DFT results

Calculations on substitutional Ca on the Y site (15-fold site) in Mn5Si3-type Y5Si3 (Ca doping level: 5%) with optB88-vdW yield a density of states N(E) averaged over approximately E_F ± 0.4 eV of 0.636 states/eV per atom. With DFT (LDA), we obtain for a neutral Al antisite on the Cu site (next to 4 Al, 1 Cu and 3 Ni) in Ni3Cu3Al2 (R3m) (32-atom supercell) a density of states N(E) averaged over approximately E_F ± 0.4 eV of 0.500 states/eV per atom. Calculations on PtPd3Sb (C2/m) with DFT-HSE06 yield a density of states N(E) averaged over approximately E_F ± 0.4 eV of 0.409 states/eV per atom. Calculations on Ta3WMo4 (P4/mmm) with DFT-r2SCAN yield a density of states N(E) averaged over approximately E_F ± 0.4 eV of 0.554 states/eV per atom. Calculations on substitutional Cl on the Se site (3-fold site) in Sb5Se8 (F-43m) (1 out of 32) with DFT-r2SCAN (remark: doubtful: the cells may differ in a second way, such as a distortion that only some of them made, so their differences needn't come from the stated change) yield a density of states N(E) averaged over approximately E_F ± 0.4 eV of 0.307 states/eV per atom. With LDA (VWN), we obtain for Sr2Pt3Al4Ge (P-4m2) a density of states N(E) averaged over approximately E_F ± 0.4 eV of 0.497 states/eV per atom. Calculations on a neutral vacancy on the vanadium sublattice (15-fold site) in V5P3 (P63/mcm) (32-atom supercell) with DFT-HSE06 yield a density of states N(E) averaged over approximately E_F ± 0.4 eV of 0.558 states/eV per atom. Calculations on CaIrAlGa5 (P4mm) with DFT-PBEsol yield a density of states N(E) averaged over approximately E_F ± 0.4 eV of 0.344 states/eV per atom and an energy of mixing ΔE_mix (reference states: CaIrGa6 and CaIrAl6, both in space group P4/mmm) of 49.24 meV/atom.